Computed values

Task: estimate the r2SCAN result for TiSiC2 in P3m1, trigonal (at 3 gigapascals).
Answer: lattice parameter along the a axis 3.224 Å, lattice parameter c 5.102 Å, calculated density 3.614 g cm⁻³, mean nearest-neighbour distance 1.907 Å, d_min(C–first shell) 1.867 Å and largest C–ligand distance in the first coordination shell 2.104 Å